First-principles data

formula & system & method & remark & energetically favored charge state [e] \\
\hline
Mo atom inserted into amorphous TiO2 & Fermi level at mid-gap & PBEsol on r2SCAN geometries & not checked against measurements; a learned potential made the glass & 6 \\
an extra Zn atom in porous organosilicate glass (SiCOH) with two methyl groups to three Si & Fermi level at mid-gap & r2SCAN+rVV10 on r2SCAN geometries & not checked against measurements; the glass is a bond-switching model; no lower charge was tried & 0.00 \\
additional Ca atom in carbon-doped oxide (SiCOH) with one methyl per Si atom & Fermi level at mid-gap & HSE06 on r2SCAN geometries & not checked against measurements; the glass is a bond-switching model & 2 \\
an extra Zn atom in amorphous LaAlO3 & Fermi level at mid-gap & PBEsol on r2SCAN geometries & not checked against measurements; a learned potential made the glass & 2 \\
an extra Cu atom in borophosphosilicate glass with three B and two P to 14 Si & Fermi level at mid-gap & HSE06 on r2SCAN geometries & not checked against measurements; the glass is a bond-switching model & 1 \\
additional Ba atom in carbon-doped oxide (SiCOH) with one methyl per Si atom & Fermi level at mid-gap & HSE06 on r2SCAN geometries & not checked against measurements; the glass is a bond-switching model & 2 \\
extra Mg atom in low-density amorphous SiO2 & Fermi level at mid-gap & r2SCAN+rVV10 on r2SCAN geometries & not checked against measurements; the glass is a bond-switching model & 2 \\
Ca atom inserted into amorphous Al2O3 & Fermi level at mid-gap & r2SCAN+rVV10 on r2SCAN geometries & not checked against measurements; a learned potential made the glass & 2 \\